crystal, method, result
Pm-3m FeCo(110) on Pm-3m KZnF3(110), r²SCAN+rVV10, shortest distance across 2.10 Å; interface dipole 0.0477 eV
"NdGa2(0001)/GaSb(111)B interface, fit 4", r²SCAN+rVV10, shortest distance across 3.14 Å; interface dipole -1.74 eV
"B6As(0001)/SiC(111)A [F-43m] interface, fit 3", r²SCAN+rVV10, shortest distance across 2.00 Å
YH2(111)/CdAs2(100) interface, r²SCAN+rVV10, shortest distance across 2.56 Å; interface dipole -1.19 eV
Sc5Si3(10-10)/SnO2(100) interface, r²SCAN+rVV10, shortest distance across 1.92 Å; interface dipole -2.87 eV
Ag(110)/CsCl(110) interface, r²SCAN+rVV10, shortest distance across 2.71 Å; interface dipole 1.54 eV
"Au(111)/GaSb(111)B interface, fit 2", r²SCAN+rVV10, shortest distance across 2.52 Å; interface dipole 0.131 eV
"CoSn2(100)/Ba2BiSbO6(0001) interface, fit 3", r²SCAN+rVV10, shortest distance across 2.11 Å; interface dipole 2.23 eV
Cmc21 Si2N2O(110) on P3221 SiO2(10-10), r²SCAN+rVV10, shortest distance across 1.62 Å
β-W(100)/BaH2(100) interface, r²SCAN+rVV10, shortest distance across 1.83 Å; interface dipole 1.89 eV
P63/mmc Hf(0001) on P63/mmc InSe(0001), r²SCAN+rVV10, shortest distance across 2.54 Å; interface dipole -0.331 eV
Zn(0001)/ZnSiN2(100) interface, r²SCAN+rVV10, shortest distance across 1.99 Å; interface dipole -0.328 eV
LuMg(110)/AlN(11-20) interface, r²SCAN+rVV10, shortest distance across 2.20 Å; interface dipole 0.297 eV
TiSi(110)/BeSe(110) interface, r²SCAN+rVV10, shortest distance across 2.30 Å; interface dipole 0.134 eV
Al(111)/Tl2O(0001) interface, r²SCAN+rVV10, shortest distance across 3.05 Å; interface dipole 0.0296 eV
PtCoO2(0001)/ZrTe(10-11) interface, r²SCAN+rVV10, shortest distance across 2.41 Å
"P63/mmc Cd(0001) on Fm-3m Be2C(111), fit 2", r²SCAN+rVV10, shortest distance across 2.77 Å; interface dipole 0.742 eV
"Nb(100)/CaF2(111) interface, fit 3", r²SCAN+rVV10, shortest distance across 2.26 Å; interface dipole 1.53 eV
"Ni3N(11-21)/In4Sn3O12(100) interface, fit 2", r²SCAN+rVV10, shortest distance across 1.94 Å; interface dipole 0.100 eV
CdF2(111)/Si(111) interface, r²SCAN+rVV10, shortest distance across 1.68 Å
PtSn(10-10)/MgO(100) interface, r²SCAN+rVV10, shortest distance across 2.29 Å; interface dipole 1.40 eV
Ta4AlC3(0001)/AlN(0001)A interface, r²SCAN+rVV10, shortest distance across 2.08 Å; interface dipole -0.0195 eV
TmMg(111)/InF3(0001) interface, r²SCAN+rVV10, shortest distance across 1.90 Å; interface dipole -0.982 eV
TiN(100)/ZnGa2O4(100) interface, r²SCAN+rVV10, shortest distance across 1.74 Å; interface dipole -2.11 eV
HfGe2(010)/Cu2ZnGeTe4(001) interface, r²SCAN+rVV10, shortest distance across 2.34 Å; interface dipole -1.36 eV
Zr3Te(100)/BeSe(100) interface, r²SCAN+rVV10, shortest distance across 2.52 Å; interface dipole -1.07 eV
Co2Si(101)/BAs(110) interface, r²SCAN+rVV10, shortest distance across 1.82 Å; interface dipole 0.0299 eV
Rh(111)/trigonal SiO2(10-10) interface, r²SCAN+rVV10, shortest distance across 2.12 Å
WN(10-10)/tetragonal GeO2(100) interface, r²SCAN+rVV10, shortest distance across 1.99 Å; interface dipole -0.725 eV
Pt(111)/Cs2ZrCl6(111) interface, r²SCAN+rVV10, shortest distance across 3.09 Å; interface dipole 1.18 eV
"Fm-3m VH2(110) on Fm-3m Li3Sb(111), fit 2", r²SCAN+rVV10, shortest distance across 1.69 Å; interface dipole 1.19 eV
"YbHg(111)/AlSb(111)A interface, fit 3", r²SCAN+rVV10, shortest distance across 2.91 Å; interface dipole -1.40 eV